{"formula": "attack of HF(aq) that breaks the Si–N bond of Si(NH2)2(OH)-NHSiH3 (a cluster representing silicon nitride)", "case": "explicit solvation by 2 further H2O, 1 mol dm⁻³ etchant, by an associative mechanism", "xc": "ωB97M-V/SMD//B3LYP-D4", "remark": "this method missed its lab check", "Gibbs energy of the fourth intermediate relative to the separated reactants (adduct, 25 °C) [kJ/mol]": -63.4, "Gibbs energy of the fifth intermediate relative to the separated reactants (adduct, 25 °C) [kJ/mol]": -13.8, "Gibbs energy of the sixth transition state relative to the separated reactants (H transfer, 25 °C) [kJ/mol]": -13.7, "Gibbs energy of the sixth intermediate relative to the separated reactants (adduct, 25 °C) [kJ/mol]": -26.2, "Gibbs energy of the seventh transition state relative to the separated reactants (Si-N breaks, 25 °C) [kJ/mol]": -18.6, "Gibbs energy of the product complex relative to the separated reactants (25 °C) [kJ/mol]": -74.9}
{"formula": "the aqueous cleavage of the Si-N bond of Si(NH2)F2-NHSiH3 (a cluster model of silicon nitride) by HF with H3PO4", "case": "3 further explicit waters, etchant at 1 mol/L, its parts already together, associative path", "xc": "ωB97M-V/C-PCM//B3LYP-D4", "remark": "this method missed its lab check", "Gibbs energy of the fourth intermediate relative to the separated reactants (adduct, 25 °C) [kJ/mol]": -11.1, "Gibbs energy of the fifth transition state relative to the separated reactants (Si-O forms, 25 °C) [kJ/mol]": -4.3, "Gibbs energy of the fifth intermediate relative to the separated reactants (adduct, 25 °C) [kJ/mol]": -65.3, "Gibbs energy of the sixth transition state relative to the separated reactants (Si-N breaks and H transfer, 25 °C) [kJ/mol]": -29.1, "Gibbs energy of the product complex relative to the separated reactants (25 °C) [kJ/mol]": -79.5}
{"formula": "rupture of the Si–N bond of Si(NH2)F2-N(SiH3)2 (a molecular model of silicon nitride) by the HF2⁻ anion together with the NH4⁺ cation in water", "case": "explicit solvation by 3 extra waters, 1 molar etchant in preassociated form, associative channel", "xc": "LC-ωPBE-D3(BJ)/SMD//B3LYP-D4", "remark": "this method missed its lab check", "Gibbs energy of the fourth intermediate relative to the separated reactants (adduct, 25 °C) [kJ/mol]": -42.8, "Gibbs energy of the fifth transition state relative to the separated reactants (Si-N breaks, 25 °C) [kJ/mol]": -21.8, "Gibbs energy of the product complex relative to the separated reactants (25 °C) [kJ/mol]": -98.8}
{"formula": "the aqueous cleavage of the Si-O bond of Si(OSiH3)2F-OSiH3 (a cluster model of SiO2) by water (helped by F⁻)", "case": "3 further explicit waters, etchant at 1 mol/L, associative path", "xc": "LC-ωPBE-D3(BJ)/SMD//B3LYP-D4", "remark": "this method missed its lab check", "Gibbs energy of the fourth intermediate relative to the separated reactants (adduct, 25 °C) [kJ/mol]": 43.1, "Gibbs energy of the fourth transition state relative to the separated reactants (Si-O breaks, 25 °C) [kJ/mol]": 50.6}